DFT results

We ran r2SCAN+rVV10 on TlIn4 (I4/m) and found that its calculated electronic band gap is 0.00 eV.
We ran r²SCAN on barium monoferrite (BaFe2S4) (I4/m) and found that its calculated electronic band gap is 1.25 eV.
We ran r2SCAN+U on RaNi2F6 (P-31m) and found that its calculated electronic band gap is 5.29 eV.
We ran HSE06 on AgZnInSe3 (C2221) and found that its calculated electronic band gap is 1.22 eV.
When CaCrTeO6 (P-31c) is calculated with HSE06, the calculated electronic band gap is 2.78 eV.
When ThZnAsN (P4/nmm) (start: r²SCAN) is calculated with GW (G₀W₀@r2SCAN), the calculated electronic band gap is 1.20 eV.
We ran r2SCANh on Sr6CaSn(BO3)6 (R-3) and found that its calculated electronic band gap is 5.75 eV.
We ran TASK on ordered MgTe0.75Se0.25 (P-4m2) and found that its calculated electronic band gap is 4.15 eV.